Computed values

When cluster of 5 Cu atoms on freestanding single-layer MoS<sub>2</sub> with one S vacancy per 16 top-layer S sites (most stable configuration found, no reaction with the surface) is calculated with DFT-PBEsol (remark: the same calculation in r2SCAN+rVV10 missed its lab check), the energy per atom relative to the bulk metal is 1.08 eV and the binding energy per atom against free atoms (positive if bound) is 2.99 eV.
We ran DFT-PBEsol on a 5-atom W cluster on bare TiN(111), ending in Ti (lowest form found, unreacted with the surface) (remark: the same calculation in r2SCAN+rVV10 missed its lab check; includes a change of the slab's own moment; the slab's magnetism may be an artefact) and found that its energy per atom relative to the bulk metal is 1.54 eV, its binding energy per atom against free atoms (positive if bound) is 7.60 eV and its energy to split into adsorbed clusters of 3 and 2 atoms is 1.56 eV.
We ran r2SCAN+rVV10 on a 3-atom Ir cluster on Si(100)-(2×1):Cl with one Cl on each dimer atom (lowest-energy structure found, surface reactions included) (remark: this method missed its lab check; may include a change of the surface itself; an atom lies within the surface; it reacts with the surface, and a lower structure may well be missing) and found that its energy per atom relative to the bulk metal is 1.15 eV and its binding energy per atom against free atoms (positive if bound) is 6.42 eV.